Sn on Zr's site in amorphous Cu50Zr50, mean over sites by RPBE on r2SCAN geometries (remark: the same calculation in r2SCAN missed its lab check; a learned potential made the glass; only 1 site gave a value; sites were chosen for an easy hop of the host's atom) -> vacancy-mechanism activation energy referenced to Zr self-diffusion, ΔE<sub>m</sub> − E<sub>b</sub> with E<sub>b</sub> positive for attraction 0.10 eV
Pd_Zr substitutional defect in amorphous Ni<sub>50</sub>Zr<sub>50</sub>, mean over sites by PBEsol on r2SCAN geometries (remark: the same calculation in r2SCAN missed its lab check; a learned potential made the glass; only 1 site gave a value; sites were chosen for an easy hop of the host's atom) -> vacancy-mechanism activation energy referenced to Zr self-diffusion, ΔE<sub>m</sub> − E<sub>b</sub> with E<sub>b</sub> positive for attraction 0.60 eV